Calculated properties

Formula  Symmetry  Method  Result
fluorite-type AuIn₂  -  r2SCAN  elastic tensor component C11 91.8 GPa; elastic tensor component C12 55.6 GPa; elastic tensor component C44 24.8 GPa
Si(SO4)2  C2/m  r2SCAN+rVV10  elastic tensor component C44 8.9 GPa; elastic tensor component C55 19.4 GPa; elastic tensor component C66 8.6 GPa; elastic tensor component C15 -0.9 GPa; elastic tensor component C25 -1.8 GPa; elastic tensor component C35 -21.4 GPa
LaYSe₂  R3̄m, No. 166  r2SCAN+rVV10  elastic tensor component C11 129 GPa; elastic tensor component C12 40.0 GPa; elastic tensor component C13 72.6 GPa; elastic tensor component C33 102 GPa; elastic tensor component C44 66.4 GPa; elastic tensor component C14 33.3 GPa
Au2Al2Se3S  C2  r2SCAN  elastic tensor component C11 48.2 GPa; elastic tensor component C12 31.4 GPa; elastic tensor component C13 13.7 GPa; elastic tensor component C22 62.7 GPa; elastic tensor component C23 20.5 GPa; elastic tensor component C33 59.6 GPa